DFT results

With transition-state theory on r2SCAN+rVV10, we obtain for the reaction [C8H17O3P]H* + MoO2Cl2 → [C8H17O3P]MoOCl2(OH)* at a full inhibitor layer of octylphosphonic acid (bound by OctPO3H2 → PC8H18O3* + ½ H2; 5.0 per nm²), less one molecule per cell, on clean TiN (100) facet (1.78 nm² surface unit cell, gas-phase pressure of 10 Pa) (remark: not checked against measurements; a higher saddle may lie on the way; from a constrained structure, not a true saddle; its electronic state is in doubt; the product can fall back, so it assumes a further step that takes 1 s; the top may be a constrained point on the way into the layer; with estimated vibrations) a log10 of the site-normalized net reaction rate in s⁻¹ at 250 °C, with competing channels neglected of 1.0, a log10 of the site-normalized net reaction rate in s⁻¹ at 400 °C, with competing channels neglected of -0.3 and a log10 of the site-normalized net reaction rate in s⁻¹ at 550 °C, with competing channels neglected of -2.8.
Calculations on the reaction Ru(PhEt)(Et-chd) → Ru(PhEt)* + Et-chd (with further changes of bonds; Ru(PhEt)(Et-chd) = (1-ethyl-1,4-cyclohexadiene)(ethylbenzene)ruthenium) on hydroxylated α-cristobalite SiO2(101) (4.9 single silanols/nm²) (1.63 nm² surface unit cell, gas-phase pressure of 10 Pa) with transition-state theory on r2SCAN+rVV10 (remark: this method missed its lab check on sticking probabilities; a lower path may exist; other bonds change too; the saddle covers only part of the step; the saddle may be that of another motion; with estimated vibrations) yield a log10 of the site-normalized net reaction rate in s⁻¹ at 150 °C, with competing channels neglected of -12.8, a log10 of the site-normalized net reaction rate in s⁻¹ at 250 °C, with competing channels neglected of -10.8, a log10 of the site-normalized net reaction rate in s⁻¹ at 350 °C, with competing channels neglected of -9.4 and a log10 of the site-normalized net reaction rate in s⁻¹ at 450 °C, with competing channels neglected of -8.3.
With transition-state theory on r2SCAN+rVV10, we obtain for the reaction MoF6 → MoF5* + F* at a full inhibitor layer of acetic acid (bound by AcOH → C2H3O* + O* + ½ H2; 3.9 per nm²) on clean Mo(110) (1.54 nm² surface unit cell, gas-phase pressure of 10 Pa) (remark: not checked against measurements; from a constrained structure, not a true saddle; other bonds change too; the adsorbed precursor is ionized, so this holds only at about one per cell; the product can fall back, so it assumes a further step that takes 1 s; with estimated vibrations) a log10 of the site-normalized net reaction rate in s⁻¹ at 250 °C, with competing channels neglected of 4.2, a log10 of the site-normalized net reaction rate in s⁻¹ at 400 °C, with competing channels neglected of 3.6 and a log10 of the site-normalized net reaction rate in s⁻¹ at 550 °C, with competing channels neglected of 0.8.
Calculations on the reaction Ru(dmpd)2 → Ru(dmpd)* + dmpd* (Ru(dmpd)2 = bis(2,4-dimethylpentadienyl)ruthenium) at a full inhibitor layer of aniline (bound by aniline → C6H6N* + ½ H2; 5.4 per nm²), less one molecule per cell, on clean Cu(111) (1.48 nm² surface unit cell, gas-phase pressure of 10 Pa) with transition-state theory on r2SCAN+rVV10 (remark: not checked against measurements; a surface atom is drawn up, over an unknown barrier; from a constrained structure, not a true saddle; the final products' energy is unknown; the inhibitors move aside, over an unknown barrier; with estimated vibrations) yield a log10 of the site-normalized net reaction rate in s⁻¹ at 150 °C, with competing channels neglected of -36.3, a log10 of the site-normalized net reaction rate in s⁻¹ at 250 °C, with competing channels neglected of -29.5 and a log10 of the site-normalized net reaction rate in s⁻¹ at 350 °C, with competing channels neglected of -24.9.
Calculations on the reaction N-H* + NiCp2 → N-Ni(C5H5)* + CpH (NiCp2 = bis(cyclopentadienyl)nickel) on amorphous Si3N4, surface groups: 4.3 NH2/nm² + 4.3 NH/nm² (1.16 nm² surface unit cell, gas-phase pressure of 10 Pa) with transition-state theory on HSE06-D3(BJ)//r2SCAN+rVV10 (remark: r2SCAN+rVV10 missed its lab check on sticking probabilities; a lower path may exist; a spin crossing wasn't calculated; its edge-sharing tetrahedra may be unusually reactive; one patch of a glass that a learned potential made; the slab has a lower form) yield a log10 of the site-normalized net reaction rate in s⁻¹ at 150 °C, with competing channels neglected of -13.7, a log10 of the site-normalized net reaction rate in s⁻¹ at 250 °C, with competing channels neglected of -11.5, a log10 of the site-normalized net reaction rate in s⁻¹ at 350 °C, with competing channels neglected of -10.0 and a log10 of the site-normalized net reaction rate in s⁻¹ at 450 °C, with competing channels neglected of -8.9.
With transition-state theory on r2SCAN+rVV10, we obtain for the reaction O-[C3H9Si]* + MoCl5 → O-MoCl4* + [C3H9Si]Cl at a full inhibitor layer of (dimethylamino)trimethylsilane (bound by SiMe3(NMe2) + H* → SiC3H9* + C2H7N; 2.7 per nm²), less one molecule per cell, on amorphous MoO3 with 4.1 OH per nm² (a model of molybdenum's native oxide) (1.46 nm² cell, gas at 10 Pa) (remark: not checked against measurements; a product has no bond to the surface, and might desorb; a surface atom is drawn up, over an unknown barrier; its electronic state is in doubt; may be too low, as electrons probably enter the slab's coarsely sampled conduction band; one patch of a glass that a learned potential made; other bonds change too; with estimated vibrations) a log10 of the site-normalized net reaction rate in s⁻¹ at 250 °C, with competing channels neglected of -18.4, a log10 of the site-normalized net reaction rate in s⁻¹ at 400 °C, with competing channels neglected of -14.4 and a log10 of the site-normalized net reaction rate in s⁻¹ at 550 °C, with competing channels neglected of -11.8.
With transition-state theory on HSE06-D3(BJ)//r2SCAN+rVV10, we obtain for the reaction O-H* + MoCl5 → O-MoCl4* + HCl on Si(100)(2×1) saturated with one OH/H pair per dimer (all OH on one side of the row) (1.18 nm² surface unit cell, gas-phase pressure of 10 Pa) (remark: r2SCAN+rVV10 missed its lab check on sticking probabilities; a lower, reacted state exists; includes a surface proton's move; other bonds change too) a log10 of the site-normalized net reaction rate in s⁻¹ at 150 °C, with competing channels neglected of 4.2, a log10 of the site-normalized net reaction rate in s⁻¹ at 250 °C, with competing channels neglected of 4.1, a log10 of the site-normalized net reaction rate in s⁻¹ at 350 °C, with competing channels neglected of 4.1 and a log10 of the site-normalized net reaction rate in s⁻¹ at 450 °C, with competing channels neglected of 4.1.
With transition-state theory on optB88-vdW//r2SCAN+rVV10, we obtain for the reaction Si-H* + Hf(OtBu)4 → Si-Hf(OtBu)3* + tBuOH (Hf(OtBu)4 = tetrakis(tert-butoxo)hafnium) on H-terminated 4H-SiC(0001) (one H per surface Si atom) (1.56 nm² surface unit cell, gas-phase pressure of 10 Pa) (remark: r2SCAN+rVV10 missed its lab check on sticking probabilities; from a constrained structure, not a true saddle; on the hexagonally stacked one of this polytype's two terraces; with estimated vibrations) a log10 of the site-normalized net reaction rate in s⁻¹ at 150 °C, with competing channels neglected of -21.3, a log10 of the site-normalized net reaction rate in s⁻¹ at 250 °C, with competing channels neglected of -18.5, a log10 of the site-normalized net reaction rate in s⁻¹ at 350 °C, with competing channels neglected of -16.5 and a log10 of the site-normalized net reaction rate in s⁻¹ at 450 °C, with competing channels neglected of -15.0.
With transition-state theory on HSE06-D3(BJ)//r2SCAN+rVV10, we obtain for the reaction O-H* + Hf(NMe2)4 → O-Hf(NMe2)3* + HNMe2 (Hf(NMe2)4 = tetrakis(dimethylamido)hafnium) at a full inhibitor layer of CF3C2H4SH (bound by CF3C2H4SH + OH* → C3H4SF3* + H2O; 3.3 per nm²) on amorphous HfO2 with 6.7 OH per nm² (1.19 nm² cell, gas at 10 Pa) (remark: not checked against measurements; an unconfirmed saddle; one patch of a glass that a learned potential made; the separated products may be too high; with estimated vibrations) a log10 of the site-normalized net reaction rate in s⁻¹ at 150 °C, with competing channels neglected of -10.0, a log10 of the site-normalized net reaction rate in s⁻¹ at 250 °C, with competing channels neglected of -9.6 and a log10 of the site-normalized net reaction rate in s⁻¹ at 350 °C, with competing channels neglected of -9.4.
Calculations on the reaction Ru(tmm)(CO)3 → Ru(tmm)(CO)2* + CO* (Ru(tmm)(CO)3 = tricarbonyl(trimethylenemethane)ruthenium) at a full inhibitor layer of butanethiol (bound by BuSH → C4H9S* + H*; 2.5 per nm²) on bare TiC(100) (1.21 nm² cell, gas at 10 Pa) with transition-state theory on rev-vdW-DF2//r2SCAN+rVV10 (remark: not checked against measurements; an unconfirmed saddle; the product can fall back, so it assumes a further step that takes 1 s; with estimated vibrations) yield a log10 of the site-normalized net reaction rate in s⁻¹ at 150 °C, with competing channels neglected of -12.1, a log10 of the site-normalized net reaction rate in s⁻¹ at 250 °C, with competing channels neglected of -12.7 and a log10 of the site-normalized net reaction rate in s⁻¹ at 350 °C, with competing channels neglected of -13.1.
Calculations on the reaction O-H* + MoCl5 → O-MoCl4* + HCl at a full inhibitor layer of trimethoxy(propyl)silane (bound by Si(nPr)(OMe)3 + H* → SiC5H13O2* + CH4O; 1.6 per nm²), less one molecule per cell, on a-Ta2O5 slab with 4.7 surface OH per nm² (1.27 nm² surface unit cell, gas-phase pressure of 10 Pa) with transition-state theory on HSE06-D3(BJ)//r2SCAN+rVV10 (remark: not checked against measurements; one patch of a glass that a learned potential made; the slab has a lower form; with estimated vibrations) yield a log10 of the site-normalized net reaction rate in s⁻¹ at 250 °C, with competing channels neglected of 4.1, a log10 of the site-normalized net reaction rate in s⁻¹ at 400 °C, with competing channels neglected of 4.1 and a log10 of the site-normalized net reaction rate in s⁻¹ at 550 °C, with competing channels neglected of 4.0.
With transition-state theory on r2SCAN+rVV10, we obtain for the reaction CoCp(CO)2 → Co(C5H5)(CO)* + CO* (CoCp(CO)2 = dicarbonyl(cyclopentadienyl)cobalt) at a full inhibitor layer of aniline (bound by aniline → C6H6N* + ½ H2; 2.0 per nm²), less one molecule per cell, on bare Co(0001) (1.47 nm² cell, gas at 10 Pa) (remark: not checked against measurements; from a constrained structure, not a true saddle; with estimated vibrations) a log10 of the site-normalized net reaction rate in s⁻¹ at 150 °C, with competing channels neglected of 4.3, a log10 of the site-normalized net reaction rate in s⁻¹ at 250 °C, with competing channels neglected of 4.2 and a log10 of the site-normalized net reaction rate in s⁻¹ at 350 °C, with competing channels neglected of 4.2.
Calculations on the reaction [C2H6N]* + Ru(tmm)(CO)3 → [C2H6N]Ru(tmm)(CO)2* + CO (Ru(tmm)(CO)3 = tricarbonyl(trimethylenemethane)ruthenium) at a full inhibitor layer of bis(dimethylamino)dimethylsilane (bound by SiMe2(NMe2)2 → SiC4H12N* + C2H6N*; 1.3 per nm²) on bare C54-TiSi2(001) (1.57 nm² cell, gas at 10 Pa) with transition-state theory on rev-vdW-DF2//r2SCAN+rVV10 (remark: not checked against measurements; a higher saddle may lie on the way; from a constrained structure, not a true saddle; the constraint may raise the top; the slab has a lower form; the true top may be higher; with estimated vibrations) yield a log10 of the site-normalized net reaction rate in s⁻¹ at 150 °C, with competing channels neglected of -34.2.
Calculations on the reaction Si-H* + MoCl5 → Si-MoCl4* + HCl on dimerized (100) face of Si0.5Ge0.5 (2×1 reconstruction, every dimer atom singly H-terminated) (1.22 nm² surface unit cell, gas-phase pressure of 10 Pa) with transition-state theory on optB88-vdW//r2SCAN+rVV10 (remark: r2SCAN+rVV10 missed its lab check on sticking probabilities; one random arrangement of the alloy; with estimated vibrations) yield a log10 of the site-normalized net reaction rate in s⁻¹ at 150 °C, with competing channels neglected of 1.5, a log10 of the site-normalized net reaction rate in s⁻¹ at 250 °C, with competing channels neglected of 1.2, a log10 of the site-normalized net reaction rate in s⁻¹ at 350 °C, with competing channels neglected of 1.0 and a log10 of the site-normalized net reaction rate in s⁻¹ at 450 °C, with competing channels neglected of 0.9.
Calculations on the reaction C4H9S* + H2O → BuSH + OH* at a full inhibitor layer of butanethiol (bound by BuSH + OH* → C4H9S* + H2O; 3.8 per nm²) on disordered RuO2 layer on Ru(0001), with 3.8 OH per nm² (a model of ruthenium's native oxide) (1.57 nm² surface unit cell, gas-phase pressure of 10 Pa) with transition-state theory on rev-vdW-DF2//r2SCAN+rVV10 (remark: r2SCAN+rVV10 missed its lab check on layers' densities and losses; a higher saddle may lie on the way; a structure isn't fully relaxed; its electronic state is in doubt; one patch of a glass that a learned potential made; the loss may only thin the layer) yield a log10 of the site-normalized net reaction rate in s⁻¹ at 150 °C, with competing channels neglected of -12.4, a log10 of the site-normalized net reaction rate in s⁻¹ at 250 °C, with competing channels neglected of -9.8, a log10 of the site-normalized net reaction rate in s⁻¹ at 350 °C, with competing channels neglected of -8.1 and a log10 of the site-normalized net reaction rate in s⁻¹ at 450 °C, with competing channels neglected of -6.8.
With transition-state theory on r2SCAN+rVV10, we obtain for the reaction [C6H5S]* + Ru(tmm)(CO)3 → [C6H5S]Ru(tmm)(CO)2* + CO (Ru(tmm)(CO)3 = tricarbonyl(trimethylenemethane)ruthenium) at a full inhibitor layer of benzenethiol (bound by PhSH → C6H5S* + ½ H2; 1.9 per nm²) on clean Ru(0001) (1.57 nm² surface unit cell, gas-phase pressure of 10 Pa) (remark: not checked against measurements; from a constrained structure, not a true saddle; with estimated vibrations) a log10 of the site-normalized net reaction rate in s⁻¹ at 150 °C, with competing channels neglected of -7.1, a log10 of the site-normalized net reaction rate in s⁻¹ at 250 °C, with competing channels neglected of -6.0 and a log10 of the site-normalized net reaction rate in s⁻¹ at 350 °C, with competing channels neglected of -5.2.